DFT results

Q: What does DFT-HSE06 give for YZnGeN3 in Cc?
A: The theoretical largest spacing between adjacent energy levels near the Fermi level is 3.586 eV and the theoretical energy separation between the highest filled and lowest empty states is 3.586 eV.

Q: What does DFT-r2SCAN give for the (100) surface of Ba2Cu3O5 in Cmmm (5.9 Å film)?
A: The density of states within about 0.2 eV of the Fermi energy is 0.263 states/eV per atom.

Task: estimate the MACE-MPA-0 (machine-learned potential) result for a neutral oxygen interstitial in stillwellite-type lead borophosphate (24-atom cell, from the pure elements).
Answer: energy of formation 1.26 eV

Q: What does PET-OMat-S (machine-learned potential) give for a (100)-oriented Hf2TiGa2 surface in P4/mbm, #127 (10.4 Å film)?
A: The γ_surf is 2.09 J m⁻².

Q: What does DFT-r2SCAN give for AlGe2Sb in I-42d, #122?
A: The hole effective mass mh* harmonically averaged over directions is 0.089 mₑ, the polycrystalline shear modulus in the Voigt-Reuss-Hill approximation is 38.05 GPa, the VRH-averaged elastic modulus E is 93.89 GPa, the c11 is 94.10 GPa, the c12 is 42.10 GPa and the c13 is 39.99 GPa.

Task: estimate the DFT-r2SCAN result for a (100)-oriented matlockite-type BaFI surface (11.5 Å film).
Answer: IP 5.36 eV

Task: estimate the DFT-PBEsol result for a neutral oxygen interstitial in Ca3Cu2O5 in Immm, #71 (50-atom cell, from the pure elements).
Answer: energy of formation 0.46 eV

Task: estimate the DFT-r2SCAN result for LaScNi4 in P6/mmm, #191.
Answer: density of states within about 0.4 eV of the Fermi energy 0.734 states/eV per atom, spin polarization P close to the Fermi level -14.46 % and max. atomic spin moment ms 0.326 Bohr magnetons

Task: estimate the DFT-HSE06 result for BaMg2O3 in Immm, #71.
Answer: theoretical Eg^dir 4.928 eV

Task: estimate the DFT-PBEsol result for the (100) surface of Ba2CoB2O6 in C2/m (4.2 Å film) (remark: not the ground state).
Answer: IP 2.56 eV

Q: What does DFT (LDA) give for a (001)-oriented Au4Si surface in C2221, #20 (11.7 Å film)?
A: The E_vac − EF is 5.27 eV.

Task: estimate the DFT-HSE06 result for Ag2GeS2Se in Cmc21, #36.
Answer: theoretical Eg^dir 1.506 eV